Computed values

## HCl adsorbed at the bare (1-102) face of α-Al2O3, associative (non-dissociative) adsorption at 0.82 nm⁻²
r²SCAN+rVV10 results
remark: not checked against measurements; at best metastable, as a reacted form is lower in r2SCAN+rVV10
adsorption energy E_ads (negative = exothermic): -0.56 eV

## acetylacetone (enol) adsorbed on α-cristobalite SiO2(101) with 4.9 F per nm², associative (non-dissociative) adsorption at 0.61 nm⁻²
RPA+rSE@PBEsol//r²SCAN+rVV10 results
remark: not checked against measurements
adsorption energy E_ads (negative = exothermic): -0.52 eV

## EtSH adsorbed on Si(100)-(2×1), with one NH2 and one H on each dimer, and every NH2 on the same side of the row, coverage 0.85 per nm², intact
rev-vdW-DF2//r²SCAN+rVV10 results
remark: not checked against measurements
adsorption energy E_ads (negative = exothermic): -0.38 eV

## Al(CH3)3 on Mo(110)
r²SCAN+rVV10//rev-vdW-DF2 results
remark: the same calculation in rev-vdW-DF2 missed its lab check; some starts fell apart, so it may be short-lived
E_ads (negative if bound): -2.17 eV
E_f [reference phases: Al(s), CH4(g), H2(g)]: 0.01 eV

## NO on unpassivated amorphous InGaZnO4, associative (non-dissociative) adsorption at 0.86 nm⁻²
RPBE-D3//r²SCAN+rVV10 results
remark: not checked against measurements; one small patch, and a learned potential made the glass; a bond of the surface opens
adsorption energy E_ads (negative = exothermic): 0.02 eV

## H2S on chlorinated monoclinic HfO2(-111) with 2.3 terminal and 6.9 bridging Cl per nm², associative (non-dissociative) adsorption at 0.76 nm⁻²
RPBE-D3//r²SCAN+rVV10 results
remark: not checked against measurements
adsorption energy E_ads (negative = exothermic): -0.24 eV

## SiH3Cl on clean W(110), associative (non-dissociative) adsorption at 0.88 nm⁻²
rev-vdW-DF2 results
remark: the same calculation in r2SCAN+rVV10 missed its lab check; at best metastable, as a reacted form is lower in r2SCAN+rVV10
adsorption energy E_ads (negative = exothermic): -2.74 eV

## SiH3(NiPr2) adsorbed on the β-Si3N4(0001) surface bearing 6.0 F and 6.0 NH groups per nm², associative (non-dissociative) adsorption at 0.67 nm⁻²
ωB97M-V//r²SCAN+rVV10 results
remark: not checked against measurements
adsorption energy E_ads (negative = exothermic): -0.63 eV

## Ti(NEtMe)4 adsorbed on bare C54-TiSi2(001), associative (non-dissociative) adsorption at 0.64 nm⁻²
rev-vdW-DF2 results
remark: not checked against measurements; partly dissociated, with a bond stretched by over 18%; the thin slab distorts; the surface is metastable, as it has a lower form; at best metastable, as a reacted form is lower in r2SCAN+rVV10; a bond of the surface opens
adsorption energy E_ads (negative = exothermic): -2.25 eV

## CH3COOH(ads) on clean Rh(111), associative (non-dissociative) adsorption at 1.01 nm⁻²
rev-vdW-DF2 results
remark: the same calculation in r2SCAN+rVV10 missed its lab check
adsorption energy E_ads (negative = exothermic): -0.83 eV

## SiCl4 on clean Cu(111), associative (non-dissociative) adsorption at 1.14 nm⁻²
RPA@PBEsol//r²SCAN+rVV10 results
remark: not checked against measurements; at best metastable, as a reacted form is lower in r2SCAN+rVV10
adsorption energy E_ads (negative = exothermic): -0.29 eV

## HBr adsorbed on bare Ta(110), coverage 0.81 per nm², intact
r²SCAN+rVV10 results
remark: this method missed its lab check; at best metastable, as a reacted form is lower in r2SCAN+rVV10
adsorption energy E_ads (negative = exothermic): -0.44 eV